DFT results

Q: What does r2SCAN give for interstitial H near the interface of amorphous HfO2 on amorphous In2O3 (3.4 Å into the amorphous HfO2 from interface 1, bonded to 1 O at charge +1, bonded to 2 Hf at charge -1) (remark: one site in one model; a metastable level in HSE06; not converged with the cell's size; its depth differs with its charge; the same calculation in HSE06 missed its lab check)?
A: The defect level (0/-1) above EV of a-In₂O₃ is 0.74 eV.